{"compound": "hydroxylated α-Al2O3(0001), with 15.3 bridging OH per nm²", "system": "those unreacted O-H bonds that were held in place (19 per cell) around the step O-H* + SiH3(NSi2H6) → O-SiH3* + disilazane, 1.4 nm² cell", "method": "finite-field PBEsol", "remark": "not checked against measurements; each bond is taken as a local mode", "total IR intensity of their stretching modes before the reaction step (electric field normal to the surface) [km/mol]": 107}
{"compound": "Si(100)-(2×1)-H phase with all dimers doubly occupied as H–Si–Si–H", "system": "those unreacted Si-H bonds that were held in place (7 per cell) around the step Si-H* + BCl3 → Si-BCl2* + HCl, 1.2 nm² cell", "method": "finite-field PBEsol", "remark": "not checked against measurements; the product may have lower forms; each bond is taken as a local mode", "ΣI_IR of their stretches (after the step, E ∥ surface normal) [km/mol]": 66}